Task: estimate the transition-state theory on HSE06-D3(BJ)//r2SCAN+rVV10 result for the reaction Fe(CO)5 → Fe(CO)4* + CO (neutral ligand's displacement) on hydroxylated alpha-Al₂O₃ (0001) surface with 15.3 bridging OH groups per square nanometre (A = 1.37 nm² per surface cell) (remark: not checked against measurements).
Answer: log10 of the gas-surface reaction rate in s⁻¹ per free site at a reactant gas pressure of 1 Torr and 100 °C -13.4, log10 of the gas-surface reaction rate in s⁻¹ per free site at a reactant gas pressure of 1 Torr and 200 °C -10.2, log10 of the gas-surface reaction rate in s⁻¹ per free site at a reactant gas pressure of 1 Torr and 300 °C -8.1, log10 of the gas-surface reaction rate in s⁻¹ per free site at a reactant gas pressure of 1 Torr and 400 °C -6.6, log10 of the rate coefficient in s⁻¹ for crossing the barrier out of the adsorbed state at 100 °C -10.0 and log10 of the rate coefficient in s⁻¹ for crossing the barrier out of the adsorbed state at 200 °C -5.0

Task: estimate the transition-state theory on ωB97M-V//r2SCAN+rVV10 with a CCSD(T) cluster correction result for the ligand transfer F* + HCOOH → HCOO* + HF, which hands HCOO to a top Si atom (originally bonded to 3 O and 1 F) on amorphous SiO₂ with 4.1×10¹⁴ F atoms/cm² (surface area of 1.45 nm² per cell) (remark: r2SCAN+rVV10 missed its lab check on barriers; one patch of a glass that a learned potential made; the surface is metastable, as it has a lower form).
Answer: log10 of the rate of passing over the activation barrier in s⁻¹ per available site, gas reactant at 1 Torr, 150 °C -7.2, log10 of the rate of passing over the activation barrier in s⁻¹ per available site, gas reactant at 1 Torr, 250 °C -5.7, log10 of the rate of passing over the activation barrier in s⁻¹ per available site, gas reactant at 1 Torr, 350 °C -4.6, log10 of the unimolecular rate constant in s⁻¹ at 150 °C, adsorbed state to transition state -2.6, log10 of the unimolecular rate constant in s⁻¹ at 250 °C, adsorbed state to transition state 0.0 and log10 of the unimolecular rate constant in s⁻¹ at 350 °C, adsorbed state to transition state 1.8

Task: estimate the transition-state theory on RPBE//r2SCAN+rVV10 result for the reaction N-H* + AlMe3 → N-AlMe2* + CH4 (first ligand exchange) on aminated monoclinic HfO2(001), with 3.8 bridging NH2 and 3.8 bridging OH per nm² (1.06 nm² cell) (remark: r2SCAN+rVV10 missed its lab check on barriers).
Answer: log10 of the pseudo-first-order rate constant (s⁻¹) for reaction of a free site with the gas at 1 Torr and 300 °C -7.8 and log10 of the pseudo-first-order rate constant (s⁻¹) for reaction of a free site with the gas at 1 Torr and 400 °C -6.6

Task: estimate the transition-state theory on RPBE//r2SCAN+rVV10 result for the reaction SiH3Cl(g) → SiH2Cl* + H* (dissociative adsorption) at two top atoms that face each other across a trough (bare Si and bare Si) on otherwise H-covered Si(110) (1.25 nm² cell) (remark: r2SCAN+rVV10 missed its lab check on barriers).
Answer: log10 of the gas-surface reaction rate in s⁻¹ per free site at a reactant gas pressure of 1 Torr and 400 °C -1.1, log10 of the gas-surface reaction rate in s⁻¹ per free site at a reactant gas pressure of 1 Torr and 600 °C -0.3, log10 of the gas-surface reaction rate in s⁻¹ per free site at a reactant gas pressure of 1 Torr and 800 °C 0.4 and log10 of the gas-surface reaction rate in s⁻¹ per free site at a reactant gas pressure of 1 Torr and 1000 °C 0.8

Q: What does transition-state theory on HSE06-D3(BJ)//r2SCAN+rVV10 with a ωB97M-V cluster correction give for the etch step (*Ge)2(*GeF)GeF + NH3(g) → (*Ge)2(*GeF)Ge(NH2) + HF(g) (NH3 replacing F) on Ge(100)-(2×1), with one F on each dimer atom (1.28 nm² cell) (remark: r2SCAN+rVV10 missed its lab check on barriers; a lower path may exist; the products lie above the transition state)?
A: The log₁₀[r(1 Torr, 600 °C)/s⁻¹] for reaction from the gas phase (r per free site) is 3.9, the common logarithm of the rate coefficient in s⁻¹ for crossing the barrier from the adsorbed state at 25 °C is 7.8, the common logarithm of the rate coefficient in s⁻¹ for crossing the barrier from the adsorbed state at 250 °C is 9.7 and the common logarithm of the rate coefficient in s⁻¹ for crossing the barrier from the adsorbed state at 600 °C is 10.7.

Task: estimate the transition-state theory on RPBE//r2SCAN+rVV10 result for the ligand transfer F* + SiBr4 → Br* + SiFBr3, which hands Br to a top In atom (originally bonded to 3 O and 3 F) on fluorinated (111) surface of cubic bixbyite In₂O₃, 3.4 F atoms/nm² (surface area of 1.78 nm² per cell) (remark: r2SCAN+rVV10 missed its lab check on barriers; a higher saddle may lie on the way; a lower path may exist; the barrier may be largely the molecule's release from another site).
Answer: log10 of the rate of passing over the activation barrier in s⁻¹ per available site, gas reactant at 1 Torr, 150 °C -20.1, log10 of the rate of passing over the activation barrier in s⁻¹ per available site, gas reactant at 1 Torr, 250 °C -16.2 and log10 of the rate of passing over the activation barrier in s⁻¹ per available site, gas reactant at 1 Torr, 350 °C -13.4

Q: What does transition-state theory on ωB97M-V//r2SCAN+rVV10 give for the reaction Zn(CH3)2(g) → ZnCH3* + CH3* (dissociative adsorption; ZnCH3 goes to the As atom and CH3 to the Ga atom) at two bonded surface atoms (bare Ga and bare As) on bare GaAs(111)A-(2×2) (A = 1.66 nm² per surface cell) (remark: r2SCAN+rVV10 missed its lab check on barriers; a lower path may exist)?
A: The log10 of the gas-surface reaction rate in s⁻¹ per free site at a reactant gas pressure of 1 Torr and 400 °C is 2.7, the log10 of the gas-surface reaction rate in s⁻¹ per free site at a reactant gas pressure of 1 Torr and 550 °C is 2.5, the log10 of the gas-surface reaction rate in s⁻¹ per free site at a reactant gas pressure of 1 Torr and 700 °C is 2.4, the log10 of the rate coefficient in s⁻¹ for crossing the barrier out of the adsorbed state at 400 °C is 10.2, the log10 of the rate coefficient in s⁻¹ for crossing the barrier out of the adsorbed state at 550 °C is 10.5 and the log10 of the rate coefficient in s⁻¹ for crossing the barrier out of the adsorbed state at 700 °C is 10.8.

Q: What does transition-state theory on r2SCAN+rVV10 give for the reaction N-SiH(NMe2)2* + N → N-Si(NMe2)2* + NH (hydrogen abstraction by a radical; following N-H* + SiH(NMe2)3 → N-SiH(NMe2)2* + HNMe2; the grafted Si is bonded to one NH of the surface) on (0001) face of β-Si₃N₄ bearing 6.0 NH₂ and 6.0 NH per 100 Å² (in-plane supercell area of 1.50 nm²) (remark: not checked against measurements; the products lie above the transition state)?
A: The log10 of the pseudo-first-order rate constant (s⁻¹) for reaction of a free site with the gas at 1 Torr and 100 °C is 1.8, the log10 of the pseudo-first-order rate constant (s⁻¹) for reaction of a free site with the gas at 1 Torr and 200 °C is 2.5, the log10 of the pseudo-first-order rate constant (s⁻¹) for reaction of a free site with the gas at 1 Torr and 300 °C is 3.0, the log10 of the pseudo-first-order rate constant (s⁻¹) for reaction of a free site with the gas at 1 Torr and 400 °C is 3.3 and the common logarithm of the rate coefficient in s⁻¹ for reaction from the adsorbed state at T = 100 °C is 7.8.

Task: estimate the transition-state theory on RPBE//r2SCAN+rVV10 result for the reaction SiHCl3(g) → SiCl3* + H* (dissociative adsorption; SiCl3 goes to the Sn atom and H to the Ge atom) at the two atoms of one dimer (bare Ge and bare Sn) on bare germanium (001) wafer surface, 2×1 reconstructed (A = 2.56 nm² per surface cell) (remark: r2SCAN+rVV10 missed its lab check on barriers).
Answer: log10 of the gas-surface reaction rate in s⁻¹ per free site at a reactant gas pressure of 1 Torr and 300 °C -8.3, log10 of the gas-surface reaction rate in s⁻¹ per free site at a reactant gas pressure of 1 Torr and 400 °C -6.9 and log10 of the gas-surface reaction rate in s⁻¹ per free site at a reactant gas pressure of 1 Torr and 500 °C -5.8

Q: What does transition-state theory on RPBE//r2SCAN+rVV10 give for the reaction Zn(CH3)2(g) → ZnCH3* + CH3* (dissociative adsorption; ZnCH3 goes to the As atom and CH3 to the In atom) at a threefold atom at the trench's edge and the dimer atom that it bears (bare In and bare As) on clean InAs(001) beta2(2x4) (A = 2.96 nm² per surface cell) (remark: r2SCAN+rVV10 missed its lab check on barriers)?
A: The log10 of the gas-surface reaction rate in s⁻¹ per free site at a reactant gas pressure of 1 Torr and 400 °C is -2.1, the log10 of the gas-surface reaction rate in s⁻¹ per free site at a reactant gas pressure of 1 Torr and 550 °C is -1.3 and the log10 of the gas-surface reaction rate in s⁻¹ per free site at a reactant gas pressure of 1 Torr and 700 °C is -0.8.

Task: estimate the transition-state theory on RPBE//r2SCAN+rVV10 result for the ligand transfer F* + HCl → Cl* + HF, which hands Cl to a top Ca atom (originally bonded to 7 F) on CaF₂(111) (surface area of 1.52 nm² per cell) (remark: r2SCAN+rVV10 missed its lab check on barriers; a higher saddle may lie on the way).
Answer: log10 of the rate of passing over the activation barrier in s⁻¹ per available site, gas reactant at 1 Torr, 150 °C -0.2, log10 of the rate of passing over the activation barrier in s⁻¹ per available site, gas reactant at 1 Torr, 250 °C 0.3 and log10 of the rate of passing over the activation barrier in s⁻¹ per available site, gas reactant at 1 Torr, 350 °C 0.7

Task: estimate the transition-state theory on RPBE//r2SCAN+rVV10 result for the reaction In(CH3)3(g) + NH2* → NH(In(CH3)2)* + CH4(g) (exchange with a surface group; the two bonds swap partners) at a surface In atom on otherwise uncovered (10-10) surface of InN (H on an adjacent N, 1.61 nm² surface cell) (remark: not checked against measurements; other bonds change too; the surface rearranged as it relaxed).
Answer: log10 of the gas-surface reaction rate in s⁻¹ per free site at a reactant gas pressure of 1 Torr and 400 °C -5.9, log10 of the gas-surface reaction rate in s⁻¹ per free site at a reactant gas pressure of 1 Torr and 550 °C -4.9 and log10 of the gas-surface reaction rate in s⁻¹ per free site at a reactant gas pressure of 1 Torr and 700 °C -4.1

Q: What does transition-state theory on r2SCAN+rVV10 give for the etch step NF3(g) → F (on 2 Zn) + NF2 (on 1 O) (NF3 breaking its N-F bond) on clean amorphous InGaZnO₄ surface (simulation cell of 1.16 nm²) (remark: not checked against measurements; one patch of a glass that a learned potential made)?
A: The log₁₀[r(1 Torr, 250 °C)/s⁻¹] for reaction from the gas phase (r per free site) is 3.8, the log₁₀[r(1 Torr, 600 °C)/s⁻¹] for reaction from the gas phase (r per free site) is 3.2, the common logarithm of the rate coefficient in s⁻¹ for crossing the barrier from the adsorbed state at 25 °C is 8.8, the common logarithm of the rate coefficient in s⁻¹ for crossing the barrier from the adsorbed state at 250 °C is 10.3 and the common logarithm of the rate coefficient in s⁻¹ for crossing the barrier from the adsorbed state at 600 °C is 11.2.